{"formula": "Zr3GeP", "sg": "P-1", "xc": "rev-vdW-DF2", "remark": "doubtful: it includes the strain energy of another functional's geometry", "relative energy E_rel (reference: Cmcm ordering) [meV/atom]": 106.2}
{"formula": "AgNCO", "sg": "P-1", "xc": "DFT-r2SCAN", "remark": "doubtful: it includes the strain energy of another functional's geometry", "relative energy E_rel (reference: Cmcm ordering) [meV/atom]": 13.42}